DFT results

Cs2Cu2TiS4 (space group P42/mcm); r2SCAN+rVV10; energy offset between the first and second valence bands 0.00 eV
BaAuGa2Ge (space group I-4m2); r2SCAN meta-GGA; n(Ga 4p) per atom summed over filled states 2.4; occupied Ga 4p band centre relative to EF -3.19 eV; n(Ge 4s) per atom summed over filled states 1.5; occupied Ge 4s band centre relative to EF -8.15 eV; n(Ge 4p) per atom summed over filled states 2.9; occupied Ge 4p band centre relative to EF -3.21 eV
NbPd12In3 (space group P4/mmm); r2SCAN meta-GGA; formation energy per atom -0.5 eV per atom
BaLaMn2O6 (space group P4/mmm); r2SCAN+U; n(Mn 3d) per atom summed over filled states 4.9; occupied Mn 3d band centre relative to EF -4.30 eV; n(O 2p) per atom summed over filled states 5.0; occupied O 2p band centre relative to EF -3.20 eV